First-principles data

Formula & Case & Functional & Remark & Result \\
\hline
reaction Ru(PhEt)(chd)* → Ru(cyclo[CH2CHCHCHCHCH])(PhEt)* + H* on Ru(10-15) precovered with 5.9 O per nm² & 1.69 nm² cell, PhEt: ethylbenzene, chd: 1,3-cyclohexadiene & harmonic transition-state theory on optB88-vdW//rev-vdW-DF2 & the same calculation in rev-vdW-DF2 missed its lab check on clean surfaces' barriers; a bond is so stretched that an adsorbate may be little more than its pieces; the layer rearranges into a higher form than its reference, and a lower one may exist; the search may have missed a lower arrangement of the layer; may be too fast, as any rise to the separated fragments isn't counted & log₁₀ of the forward rate constant k$_f$ (s⁻¹) at 200 °C 12.1; log₁₀ of the forward rate constant k$_f$ (s⁻¹) at 300 °C 12.2; log₁₀ of the forward rate constant k$_f$ (s⁻¹) at 400 °C 12.3 \\
reaction Ir(EtCp)(CO)2* → Ir(EtCp)(CO)* + CO* on Ir(111) precovered with 1.9 (EtCp) per nm² & simulation cell of 1.61 nm² in the surface plane & harmonic transition-state theory on optB88-vdW//rev-vdW-DF2 & the same calculation in rev-vdW-DF2 missed its lab check on clean surfaces' barriers; an adsorbate's ring lies on the surface, and has nearly left its metal; may be too fast, as any rise to the separated fragments isn't counted & log₁₀ of the forward rate constant k$_f$ (s⁻¹) at 200 °C 9.9; log₁₀ of the forward rate constant k$_f$ (s⁻¹) at 300 °C 10.5; log₁₀ of the forward rate constant k$_f$ (s⁻¹) at 400 °C 10.9 \\
reaction Co(tmeda)Cl2* → Co(CH3N(CH3)CH2CHN(CH3)CH3)Cl2* + H* on Si-terminated CoSi2(111) & tmeda: tetramethylethylenediamine & harmonic transition-state theory on r2SCAN+rVV10//rev-vdW-DF2 & the same calculation in rev-vdW-DF2 missed its lab check on barriers; the barrier may be far too high, as the path may not begin at the reactant's lowest pose; only an estimate, as no saddle converged & log₁₀ of the forward rate constant k$_f$ (s⁻¹) at 200 °C -1.6; log₁₀ of the forward rate constant k$_f$ (s⁻¹) at 300 °C 0.9; log₁₀ of the forward rate constant k$_f$ (s⁻¹) at 400 °C 2.7; base-10 logarithm of the reactive sticking coefficient at 300 °C 0.0 \\
dissociation of adsorbed C$_6$H$_6$ into adsorbed cyclo[CCHCHCHCHCH] and adsorbed H on Rh(100) & - & harmonic transition-state theory on optB88-vdW//rev-vdW-DF2 & the same calculation in rev-vdW-DF2 missed its lab check on barriers & log₁₀ of the forward rate constant k$_f$ (s⁻¹) at 200 °C -1.0; log₁₀ of the forward rate constant k$_f$ (s⁻¹) at 300 °C 1.4; log₁₀ of the forward rate constant k$_f$ (s⁻¹) at 400 °C 3.2; log10(k$_{rev}$/s⁻¹) at 300 °C, per site at unit coverages 8.6; base-10 logarithm of the reactive sticking coefficient at 300 °C 0.0 \\